{"compound": "Au7CuAl2", "space_group": "I4/mmm", "system": "(100) surface, 6.2 Å film", "method": "SG4", "calculated bandgap [eV]": 0.0}